Simulation summary

formula  space group  case  method  result
Sn2TiO4  No. 135  gap: HSE06, wavelength: 589, thickness: 500  r2SCAN with independent particles and HSE06's gap  polarization anisotropy of the absorption onset 0.57 eV; absorption coefficient at 589 nm 1.46 per μm; photovoltaic efficiency limit for an absorber thickness of 500 nm 17.8 %; high-frequency dielectric constant ε∞ in the independent-particle approximation 6.00
A-site-ordered perovskite Fe4Cu3NdO12  -  gap: HSE06, wavelength: 589, thickness: 30  r2SCAN+U with independent particles and HSE06's gap  polarization anisotropy of the absorption onset 0.00 eV; absorption coefficient at 589 nm 2.95 per μm; photovoltaic efficiency limit for an absorber thickness of 30 nm 16.38 %; high-frequency dielectric constant ε∞ in the independent-particle approximation 8.06
V6Cu11O26  No. 2  gap: HSE06, wavelength: 589, thickness: 500  r2SCAN+U with independent particles and HSE06's gap  polarization anisotropy of the absorption onset 0.13 eV; absorption coefficient at 589 nm 0.00 per μm; photovoltaic efficiency limit for an absorber thickness of 500 nm 2.3 %; high-frequency dielectric constant ε∞ in the independent-particle approximation 4.79; constringence 15.6
CuGeAsS  No. 29  -  r2SCAN+rVV10 with independent particles and HSE06's gap  polarization anisotropy of the absorption onset 0.29 eV; high-frequency dielectric constant ε∞ in the independent-particle approximation 11.55; photovoltaic efficiency limit for an absorber thickness of 500 nm 22.7 %; absorption coefficient at 589 nm 16.11 per μm
VMnCuO4  No. 63  -  r2SCAN+U with independent particles and r2SCAN+U's gap  polarization anisotropy of the absorption onset 0.11 eV; high-frequency dielectric constant ε∞ in the independent-particle approximation 6.16; absorption coefficient at 589 nm 11.68 per μm; photovoltaic efficiency limit for an absorber thickness of 30 nm 12.05 %
Ti6Sr2O13  No. 12  -  r2SCAN+U with independent particles and r2SCAN+U's gap  polarization anisotropy of the absorption onset 0.29 eV; high-frequency dielectric constant ε∞ in the independent-particle approximation 7.47; absorption coefficient at 589 nm 4.50 per μm; photovoltaic efficiency limit for an absorber thickness of 50 nm 11.9 %
SnNiO3  No. 148  -  r2SCAN+U with independent particles and r2SCAN+U's gap  polarization anisotropy of the absorption onset 0.25 eV; high-frequency dielectric constant ε∞ in the independent-particle approximation 4.39; absorption coefficient at 589 nm 0.00 per μm; photovoltaic efficiency limit for an absorber thickness of 50 nm 0.9 %
InGa3N4  Pmn21  -  r2SCAN with independent particles and G0W0's gap  polarization anisotropy of the absorption onset 0.06 eV; high-frequency dielectric constant ε∞ in the independent-particle approximation 5.26; photovoltaic efficiency limit for an absorber thickness of 500 nm 11.3 %; absorption coefficient at 589 nm 0.00 per μm
ZrNa2Se3  No. 12  gap: HSE06, wavelength: 589, thickness: 500  r2SCAN with independent particles and HSE06's gap  polarization anisotropy of the absorption onset 0.03 eV; absorption coefficient at 589 nm 0.00 per μm; photovoltaic efficiency limit for an absorber thickness of 500 nm 9.7 %; high-frequency dielectric constant ε∞ in the independent-particle approximation 6.68
InBa2SbTe5  No. 62  -  r2SCAN+rVV10 with independent particles and HSE06's gap  polarization anisotropy of the absorption onset 0.19 eV; high-frequency dielectric constant ε∞ in the independent-particle approximation 10.39; photovoltaic efficiency limit for an absorber thickness of 500 nm 24.4 %; absorption coefficient at 589 nm 15.72 per μm
V6Mg2Cu8BaO26  No. 6  -  r2SCAN+U with independent particles and r2SCAN+U's gap  polarization anisotropy of the absorption onset 0.30 eV; high-frequency dielectric constant ε∞ in the independent-particle approximation 5.76; absorption coefficient at 589 nm 4.89 per μm; photovoltaic efficiency limit for an absorber thickness of 30 nm 5.63 %
Fe2La2S5  No. 36  gap: own, wavelength: 589, thickness: 500  r2SCAN with independent particles and r2SCAN's gap  polarization anisotropy of the absorption onset 0.31 eV; absorption coefficient at 589 nm 12.85 per μm; photovoltaic efficiency limit for an absorber thickness of 500 nm 15.8 %; high-frequency dielectric constant ε∞ in the independent-particle approximation 12.84
CuAu-ordered Ga0.5Al0.5As  -  -  r2SCAN with independent particles and HSE06's gap  polarization anisotropy of the absorption onset 0.04 eV; high-frequency dielectric constant ε∞ in the independent-particle approximation 9.20; photovoltaic efficiency limit for an absorber thickness of 500 nm 21.5 %; absorption coefficient at 589 nm 2.42 per μm
CuInTeS  I212121  gap: own, wavelength: 589, thickness: 500  r2SCAN with independent particles and r2SCANh's gap  polarization anisotropy of the absorption onset 0.04 eV; absorption coefficient at 589 nm 10.47 per μm; photovoltaic efficiency limit for an absorber thickness of 500 nm 26.5 %; high-frequency dielectric constant ε∞ in the independent-particle approximation 9.28
ordered Mg0.5Hg0.5Te  No. 160  -  r2SCAN+rVV10 with independent particles and HSE06's gap  polarization anisotropy of the absorption onset 0.20 eV; high-frequency dielectric constant ε∞ in the independent-particle approximation 7.94; absorption coefficient at 589 nm 11.37 per μm
V2SrO5  No. 59  gap: own, wavelength: 633, thickness: 200  r2SCAN+U with independent particles and r2SCAN+U's gap  polarization anisotropy of the absorption onset 0.46 eV; absorption coefficient at 633 nm 1.72 per μm; photovoltaic efficiency limit for an absorber thickness of 200 nm 17.3 %; high-frequency dielectric constant ε∞ in the independent-particle approximation 4.54
Nd3NSe3  No. 62  -  r2SCAN with independent particles and HSE06's gap  polarization anisotropy of the absorption onset 0.21 eV; high-frequency dielectric constant ε∞ in the independent-particle approximation 7.19; photovoltaic efficiency limit for an absorber thickness of 500 nm 15.0 %; absorption coefficient at 589 nm 0.45 per μm
pyrochlore Ti2Y2O7  No. 227  gap: HSE06, wavelength: 589, thickness: 500  r2SCAN with independent particles and HSE06's gap  polarization anisotropy of the absorption onset 0.00 eV; absorption coefficient at 589 nm 0.00 per μm; photovoltaic efficiency limit for an absorber thickness of 500 nm 0.0 %; high-frequency dielectric constant ε∞ in the independent-particle approximation 4.74; constringence 25.1
CdZnGe2P4  I-4  gap: HSE06, wavelength: 589, thickness: 500  r2SCAN+rVV10 with independent particles and HSE06's gap  polarization anisotropy of the absorption onset 0.07 eV; absorption coefficient at 589 nm 1.65 per μm; photovoltaic efficiency limit for an absorber thickness of 500 nm 19.5 %; high-frequency dielectric constant ε∞ in the independent-particle approximation 10.00
AgIn2SbTe2  I-4m2  -  r2SCAN with independent particles and HSE06's gap  polarization anisotropy of the absorption onset 0.18 eV; high-frequency dielectric constant ε∞ in the independent-particle approximation 10.40; photovoltaic efficiency limit for an absorber thickness of 500 nm 19.1 %; absorption coefficient at 589 nm 15.00 per μm
NbYSr2O6  No. 14  gap: HSE06, wavelength: 589, thickness: 500  r2SCAN with independent particles and HSE06's gap  polarization anisotropy of the absorption onset 0.03 eV; absorption coefficient at 589 nm 0.00 per μm; photovoltaic efficiency limit for an absorber thickness of 500 nm 0.0 %; high-frequency dielectric constant ε∞ in the independent-particle approximation 4.01; constringence 32.4
SiAs2  No. 62  -  r2SCAN+D4 with independent particles and HSE06's gap  polarization anisotropy of the absorption onset 0.43 eV; photovoltaic efficiency limit for an absorber thickness of 500 nm 20.8 %; high-frequency dielectric constant ε∞ in the independent-particle approximation 10.06; absorption coefficient at 589 nm 1.76 per μm
InSiS3  P-31m  -  r2SCAN+rVV10 with independent particles and HSE06's gap  polarization anisotropy of the absorption onset 0.01 eV; high-frequency dielectric constant ε∞ in the independent-particle approximation 6.46; photovoltaic efficiency limit for an absorber thickness of 500 nm 3.6 %; absorption coefficient at 589 nm 0.00 per μm
stannite Cu2CdGeSe4  I-42m  -  r2SCAN with independent particles and HSE06's gap  polarization anisotropy of the absorption onset 0.03 eV; high-frequency dielectric constant ε∞ in the independent-particle approximation 9.14; photovoltaic efficiency limit for an absorber thickness of 30 nm 11.8 %; absorption coefficient at 589 nm 13.23 per μm